| compound | space group | system | theory | result |
|---|---|---|---|---|
| (010)-oriented TlMnCl3 surface | Pnma, No. 62 | t_film = 3.8 Å | HSE06 | mean distance to the nearest neighbour 2.491 Å; distance between the film's outermost nuclei 2.884 Å; shortest distance between two atoms 2.336 Å |
| (101)-oriented Y5Sn3 surface | I4/mcm, No. 140 | t_film = 10.8 Å | r²SCAN | surface energy 0.98 J/m2 |
| MgPSe3 | R-3 | sheet, 2 layers | optB86b-vdW | theoretical band gap 2.14 eV |
| NbW3S2Se6 | Imm2, No. 44 | - | SG4 | density of states within about 0.4 eV of the Fermi level 0.343 states/eV per atom |